Crystal, Space group, Case, Theory, Calculated electronic band gap [eV]
orthorhombic Hg₃Te₄Zn, Amm2, at p = 1 GPa, DFT (r2SCAN), 0.00